Computed values

* ordered Mg0.5Zn0.5O, (001) slab, ~9 Å thick ({100} of the parent cubic lattice), outermost Zn replaced by Ca: PBE average nearest-neighbour interatomic distance 2.103 Å, thickness d from the bottommost to the topmost atom 7.353 Å, substituent–host NN distance in the slab 2.162 Å
* CoPt2Ni(110) slab [Pmmm], 6.5-Å-thick slab: PBE average nearest-neighbour interatomic distance 2.603 Å, film thickness (nucleus to nucleus) 4.321 Å, shortest nearest-neighbor distance 2.588 Å
* α-cobalt(0001) slab, 6.0-Å-thick slab: PBE average nearest-neighbour interatomic distance 2.448 Å, film thickness (nucleus to nucleus) 3.961 Å, shortest nearest-neighbor distance 2.448 Å
* rutile chromium dioxide(001) slab [P4_2/mnm], 7.3-Å-thick slab: PBE average nearest-neighbour interatomic distance 1.783 Å, film thickness (nucleus to nucleus) 6.524 Å, shortest nearest-neighbor distance 1.680 Å
* ε-FeSi-type nickel monosilicide(001) slab, 4.5-Å-thick slab: PBEsol average nearest-neighbour interatomic distance 2.271 Å, film thickness (nucleus to nucleus) 2.822 Å, shortest nearest-neighbor distance 2.253 Å
* 2H-VS2 [P63/mmc], sheet, 2 layers: PBE+D3(BJ) average nearest-neighbour interatomic distance 2.349 Å, thickness d from the bottommost to the topmost atom 8.855 Å, mean layer spacing 5.861 Å
* ScNbO4 (scandium niobate) [I4_1/a], (001) surface plane, 10.6-Å-thick slab: PBE average nearest-neighbour interatomic distance 1.922 Å, film thickness (nucleus to nucleus) 10.13 Å, shortest nearest-neighbor distance 1.850 Å
* LiFeP(100) slab [P4/nmm], 3.6-Å-thick slab: PBEsol (remark: doubtful) average nearest-neighbour interatomic distance 2.275 Å, film thickness (nucleus to nucleus) 1.953 Å, shortest nearest-neighbor distance 2.136 Å
* PdNi3(100) slab [Pmmn], 8.3-Å-thick slab: PBEsol average nearest-neighbour interatomic distance 2.478 Å, film thickness (nucleus to nucleus) 6.325 Å, shortest nearest-neighbor distance 2.458 Å
* Zr2NbMoC4(010) slab [C2/m], 6.4-Å-thick slab: PBE average nearest-neighbour interatomic distance 2.104 Å, film thickness (nucleus to nucleus) 4.771 Å, shortest nearest-neighbor distance 2.010 Å
* GeSb2Se4(11-20) slab [R-3m], 7.6-Å-thick slab: PBEsol average nearest-neighbour interatomic distance 2.512 Å, film thickness (nucleus to nucleus) 8.324 Å, shortest nearest-neighbor distance 2.413 Å
* ScZn2(001) slab [I4_1/amd], 11.8-Å-thick slab: PBE average nearest-neighbour interatomic distance 2.730 Å, film thickness (nucleus to nucleus) 9.629 Å, shortest nearest-neighbor distance 2.650 Å